compound  symmetry  system  functional  remark  result
VZr<sub>6</sub>Te<sub>2</sub>  P-62m, no. 189  Br incorporated on the Te sublattice, 25% Br  HSE06 hybrid DFT  -  near-Fermi-level density of states (DOS, window half-width ≈ 0.4 eV) 0.659 states/eV per atom
WTaS<sub>4</sub>  Pmmn, no. 59  -  HSE06+D3(BJ)  -  near-Fermi-level density of states (DOS, window half-width ≈ 0.4 eV) 0.284 states/eV per atom
Sn<sub>6</sub>Fe<sub>4</sub>Mg  I-42m, no. 121  -  HSE06 hybrid DFT  -  near-Fermi-level density of states (DOS, window half-width ≈ 0.4 eV) 0.336 states/eV per atom; spin polarization near the Fermi level 2.10 %; largest on-site spin moment 2.792 μ_B
Ni7SiAl8  Cmmm  middle pair  TM  -  near-Fermi-level density of states (DOS, window half-width ≈ 0.4 eV) 0.334 states/eV per atom
IrRuCaSi<sub>2</sub>  I-4m2, no. 119  neutral vacant Ir site, 25-atom cell  rev-vdW-DF2  -  near-Fermi-level density of states (DOS, window half-width ≈ 0.4 eV) 0.483 states/eV per atom
GaRhLa  P4/nmm, no. 129  Zn incorporated on the Ga sublattice, 1 in 8  r²SCAN+rVV10+SOC  -  near-Fermi-level density of states (DOS, window half-width ≈ 0.4 eV) 0.681 states/eV per atom
MoCrTi<sub>2</sub>C<sub>4</sub>  P-1, no. 2  neutral vacant Ti site, 32-atom cell  HISS  -  near-Fermi-level density of states (DOS, window half-width ≈ 0.4 eV) 0.154 states/eV per atom; spin polarization near the Fermi level -3.02 %; total magnetic moment per cell 0.680 μ_B; largest on-site spin moment 2.409 μ_B
Y<sub>8</sub>BTe<sub>4</sub>Se<sub>3</sub>  R-3m, no. 166  I incorporated on the Te sublattice (site 1 of 2), 1 in 8  HSE06 hybrid DFT  -  near-Fermi-level density of states (DOS, window half-width ≈ 0.4 eV) 0.311 states/eV per atom
VW5Mo6  Immm  neutral V-on-Mo antisite (next to 1 V and 7 W), 24-atom cell  r²SCAN+SOC  -  near-Fermi-level density of states (DOS, window half-width ≈ 0.4 eV) 0.454 states/eV per atom
Cu<sub>5</sub>AgPd<sub>2</sub>  I4/mmm, no. 139  -  r2SCAN meta-GGA  -  near-Fermi-level density of states (DOS, window half-width ≈ 0.4 eV) 0.316 states/eV per atom
ZnRh<sub>3</sub>Ca<sub>2</sub>  R-3m, no. 166  neutral Rh-on-Zn antisite defect, 24-atom cell  r2SCAN meta-GGA  -  near-Fermi-level density of states (DOS, window half-width ≈ 0.4 eV) 0.695 states/eV per atom
VTiHf<sub>2</sub>O<sub>8</sub>  Pmmm, no. 47  neutral vanadium-on-Hf antisite defect (site 2 of 2), 36-atom cell  DFT (PBEsol)  -  near-Fermi-level density of states (DOS, window half-width ≈ 0.4 eV) 0.270 states/eV per atom; spin polarization near the Fermi level 94.91 %; total magnetic moment per cell 4 μ_B; largest on-site spin moment 0.939 μ_B
NbTiZrN<sub>3</sub>  C2/c, no. 15  neutral Nb-on-Zr antisite defect, 36-atom cell  HSE12  -  near-Fermi-level density of states (DOS, window half-width ≈ 0.4 eV) 0.285 states/eV per atom
AgMgBaGe<sub>2</sub>  I-4m2, no. 119  In incorporated on the Ge sublattice, 1 in 18  HSE06 hybrid DFT  -  near-Fermi-level density of states (DOS, window half-width ≈ 0.4 eV) 0.234 states/eV per atom
SrInSn4  Immm  neutral Sr vacancy, 24-atom cell  DFT (PBEsol)  -  near-Fermi-level density of states (DOS, window half-width ≈ 0.4 eV) 0.472 states/eV per atom
In<sub>3</sub>AsSb<sub>2</sub>  C2/m, no. 12  Sn incorporated on the Sb sublattice (next to 5 In and 1 Sb), 1 in 8  optPBE-vdW  -  near-Fermi-level density of states (DOS, window half-width ≈ 0.4 eV) 0.445 states/eV per atom
Bi<sub>3</sub>GaAg<sub>3</sub>S<sub>8</sub>  R-3m, no. 166  -  HSEsol  -  near-Fermi-level density of states (DOS, window half-width ≈ 0.4 eV) 0.231 states/eV per atom
Mo<sub>3</sub>TiTe<sub>8</sub>  Pmm2, no. 25  -  rVV10  -  near-Fermi-level density of states (DOS, window half-width ≈ 0.4 eV) 0.478 states/eV per atom
Sn<sub>3</sub>In<sub>3</sub>Se<sub>8</sub>  R-3m, no. 166  -  OFR2  -  near-Fermi-level density of states (DOS, window half-width ≈ 0.4 eV) 0.399 states/eV per atom
AlMnCa<sub>2</sub>O<sub>5</sub>  Cm, no. 8  Sn incorporated on the Al sublattice, 1 in 4  DFT (PBEsol)  -  near-Fermi-level density of states (DOS, window half-width ≈ 0.4 eV) 0.104 states/eV per atom; spin polarization near the Fermi level -12.64 %; total magnetic moment per cell 16.63 μ_B; largest on-site spin moment 3.411 μ_B
Al<sub>4</sub>Mo<sub>11</sub>Nb  I-42m, no. 121  -  WC  -  near-Fermi-level density of states (DOS, window half-width ≈ 0.4 eV) 0.426 states/eV per atom
V<sub>2</sub>Nb<sub>3</sub>CN<sub>4</sub>  P3m1, no. 156  neutral vacant Nb site (site 3 of 3), 40-atom cell  HSE06 hybrid DFT  -  near-Fermi-level density of states (DOS, window half-width ≈ 0.4 eV) 0.212 states/eV per atom
Mg7In  Fm-3m  -  MS-PBEl  doubtful  near-Fermi-level density of states (DOS, window half-width ≈ 0.4 eV) 0.414 states/eV per atom
Al<sub>12</sub>NiRu  Amm2, no. 38  neutral vacant Al site (next to 10 Al and 1 Ru), 42-atom cell  optB88-vdW  -  near-Fermi-level density of states (DOS, window half-width ≈ 0.4 eV) 0.377 states/eV per atom